At the PBEsol ΔSCF on r2SCAN+rVV10 geometries level, a surface Ti atom (bonded to 8 Si, and to Cl of the adsorbate; 0.1 Å above the adsorbate-free surface's top heavy atom; one of 4 alike) beside reacted GeCl4 (split into Ge (on Si) and 4 × Cl (on Ti)) on bare C54-TiSi2(001) (coverage 0.64 per nm²) (remark: its lab check passed, but had no case like this; the thin slab distorts; the surface is metastable, as it has a lower form; its calibration, in a metal, may not carry over; other products may be lower) shows a Ti 2p3/2 binding energy (referenced to the Fermi level, calibrated to one measured line) of 454.17 eV. According to r2SCAN+rVV10, a loss peak (mostly the O-H stretch of hydrogen-bonded OH bonded to Si) in the infrared difference spectrum (after less before, reacting groups only, field normal to the surface, 20 cm-1 line width) of the step O-MoCl4* + N2H4 → O-MoCl3(NHNH2)* + HCl (earlier: MoCl5 binds at O-H and loses Cl as HCl) on α-cristobalite SiO2(101) with 4.9 single silanols per nm² (1.6 nm² cell) (remark: not checked against measurements; the product may have lower forms) has an equivalent single-line IR intensity of the bleach (peak-height basis, per cell) of 70 km/mol. At the PBE0-D3(BJ)/SMD//B3LYP-D4 level, aqueous Si–Si bond cleavage in Si(SiH3)3-SiH3 (a cluster model of silicon) by H2O with the assistance of H3PO4 (3 added explicit waters, c(etchant) = 1 mol/L, along the associative path) (remark: this method missed its lab check) shows a ΔG of the reactant complex vs. separated reactants (25 °C) of 25.6 kJ/mol, a relative Gibbs energy of intermediate 1 (adduct, 25 °C, separated reactants = 0) of 151.4 kJ/mol, a Gibbs free energy of TS2 (Si–Si bond cleavage) relative to the separated reactants at 25 °C of 164.9 kJ/mol, a Gibbs free energy change at 25 °C from the separated reactants to the second intermediate, with the bond broken and a new group bonded to the central atom of 153.9 kJ/mol and a Gibbs free energy change from the separated reactants to the product complex at 25 °C of 7.6 kJ/mol. At the PBEsol ΔSCF on r2SCAN+rVV10 geometries level, a C atom (in C8H21HfO4; bonded to 3 H and C; C-C 1.51 Å) of reacted Hf(OEt)4 (turned into C8H21HfO4 (with H from the slab, on Ru)) on H_fcc/Ru(0001) at θ_H = 1 (at a coverage of 0.63/nm²) (remark: its lab check passed, but had no case like this; other products may be lower; the hole is probably overscreened in this small cell) shows a C 1s binding energy (referenced to the Fermi level, calibrated to one measured line) of 285.35 eV. According to B3LYP-D4/C-PCM, the first intermediate in the aqueous cleavage of the Si-Si bond of SiF3-SiH3 (a cluster model of silicon) by F⁻ with NH4⁺ (3 further explicit waters, etchant at 1 mol/L, its parts already together, associative path; at this point: adduct) has a r(Si–Si_leaving) of 2.345 Å. At the r2SCAN on r2SCAN+rVV10 geometries level, a surface Al atom (bonded to F and 3 N; 1.8 Å below the adsorbate-free surface's top heavy atom; Al-F 1.66 Å, Al-N 1.88 to 1.91 Å) beside intact adsorbed Hf(NMe2)4 on AlN(0001) with 3/4 ML of F (1 ML = one per top-layer Al atom) (at a coverage of 1.00/nm²) (remark: the slab has an unscreened polarization field; partly dissociated, with a bond stretched by over 18%; a bond of the surface opens) shows an initial-state Bader charge of Al (no core hole) of 2.43 e and a net Bader charge of the core-ionized aluminum atom, core-hole charge included of 2.79 e. According to PBE0-D3(BJ)//ωB97X-D3(BJ), the gas-phase dissociative ionization e⁻ + Cr(CO)4(PMe3) → Cr(CO)3(PMe3) + CO⁺ + 2 e⁻ (remark: not checked against measurements) has an Eth (thermochemical, 0 K) of 15.86 eV. At the r2SCAN+rVV10 level, the reaction C(CH3)3* → H* + CH2C(CH3)2(g) (β-hydride elimination; the group's β H atom goes to a surface Sb atom that is bonded to its site) at two bonded surface atoms (Al-C(CH3)3 and bare Sb) on otherwise adsorbate-free AlSb(110) surface (surface cell area 1.61 nm²) shows a R(H-Sb) in the transition-state geometry, new bond of 1.78 Å, a TS bond length of the C–H bond that is cleaved of 1.92 Å, a R(Al-C) in the transition-state geometry, shorter of the two bonds broken of 2.08 Å, a R(Al-C) in the transition-state geometry, longer of the two bonds broken of 2.85 Å and a lower limit of the transition-state imaginary frequency of 766 cm-1. At the HSE06 ΔSCF on r2SCAN+rVV10 geometries level, a surface Ga atom (bonded to 3 N, and to C of the adsorbate; 0.2 Å above the adsorbate-free surface's top heavy atom) beside reacted AlMe2Cl (split into CH3AlCl (on Ga and N) and CH3 (on Ga)) on GaN(10-10) (clean surface) (at a coverage of 1.01/nm²) (remark: its lab check passed, but had no case like this; other products may be lower) shows a Ga 2p3/2 CLS relative to the substrate component of 0.03 eV. According to DFT-r2SCAN, the F-43m SiGe host with oxygen incorporated at 1.56% of the silicon lattice positions (3.7×10²⁰ cm⁻³) (chemically ordered alloy, ordered neutral dopants, lattice constants fixed at pristine r2SCAN values, dopant site symmetry 3m, SOC neglected) (remark: not checked against measurements; another form is close in energy, and other methods may prefer it; other states lie between the host-like edges) has a calculated change in the gap between the host-like VBM and CBM on doping of 0.111 eV. At the rev-vdW-DF2 with HSE06 band edges level, a Si interstitial in ordered Mg0.5Zn0.5O [Pmc2_1, no. 26] (ordered alloy, chemical potentials referenced to the elemental phases) (remark: a lower state may be missing; an unsure finite-size correction; not checked against measurements) shows a defect formation energy E^f for a mid-gap Fermi level of -0.34 eV and a defect charge state q (EF at midgap) of 4 e. At the r2SCAN-D4/SMD//B3LYP-D4 level, bond-breaking attack by aqueous HF, with H3O⁺ present, on the Hf–O bond of the Hf-silicate model cluster Hf(OSiH3)2(OH)–OSiH3 (reactants plus 3 explicit H2O, preformed etchant complex conc. 1 M, incoming group attaches to the metal first) (remark: this method missed its lab check; the change with temperature is unreliable; the metal has fewer neighbors than in many solids, so may react far more easily than its film; the metal may hold too few waters; ωB97M-V's barriers on metals are below measured ones; forms with a further bridge, which can be much lower, were left out) shows a per-bond log10 TST rate (rate in s⁻¹) for 1 M preassociated etchant at T = 80 °C of 7.8.